Na3Tl5I8 [R-3m]
functional: r2SCAN+rVV10
NN Na–I separation: 3.26 Å
NN Tl–I separation: 3.39 Å

CrLiRbCl$_{6}$ [C2]
functional: r2SCAN+U+rVV10
NN Cr–Cl separation: 2.27 Å
NN Li–Cl separation: 2.47 Å
NN Rb–Cl separation: 3.22 Å

Pt$_{5}$RhW$_{2}$ [Amm2]
functional: DFT (r2SCAN)
Pt–Pt nearest-neighbor distance: 2.67 Å
NN Rh–Pt separation: 2.67 Å
NN W–Pt separation: 2.74 Å
NN W–Rh separation: 2.74 Å

V$_{2}$Ti$_{2}$O$_{7}$ [P1]
functional: r2SCAN+U
NN V–O separation: 1.78 Å
NN Ti–O separation: 1.80 Å

C$_{4}$H$_{12}$FNO$_{4}$Os [Aem2]
functional: r2SCAN+rVV10
NN H–C separation: 1.09 Å
NN N–C separation: 1.49 Å
NN Os–O separation: 1.72 Å
NN Os–F separation: 2.10 Å

Na3Y2ScO6 [C2/m]
functional: DFT (r2SCAN)
NN Sc–O separation: 2.16 Å
NN Y–O separation: 2.27 Å
NN Na–O separation: 2.42 Å

InZn$_{3}$Pt$_{4}$Ba$_{2}$ [P-4m2]
functional: DFT (r2SCAN)
NN Pt–Zn separation: 2.58 Å
NN Pt–In separation: 2.69 Å
NN Ba–Zn separation: 3.38 Å

C$_{28}$H$_{22}$N$_{4}$O$_{2}$ [P-1]
functional: r2SCAN+rVV10
NN H–N separation: 1.03 Å
NN C–H separation: 1.08 Å
NN C–O separation: 1.23 Å
NN C–N separation: 1.29 Å
C–C nearest-neighbor distance: 1.38 Å